the gas-phase reaction SiCp(OMe)3 → Si(OMe)3 + Cp
functional: a collision-limit estimate on r2SCAN-D4//PBE0-D3(BJ)
remark: not checked against measurements
log10 of an upper bound on the high-pressure rate constant in s⁻¹ at 200 °C: -13.5
log10 of an upper bound on the high-pressure rate constant in s⁻¹ at 300 °C: -7.7
log10 of an upper bound on the high-pressure rate constant in s⁻¹ at 400 °C: -3.6

gas-phase reaction CoBr2 → CoBr + Br
functional: a collision-limit estimate on PBE0-D3(BJ)
remark: not checked against measurements
log10 of an upper bound on the high-pressure rate constant in s⁻¹ at 200 °C: -23.1
log10 of an upper bound on the high-pressure rate constant in s⁻¹ at 300 °C: -16.2
log10 of an upper bound on the high-pressure rate constant in s⁻¹ at 400 °C: -11.3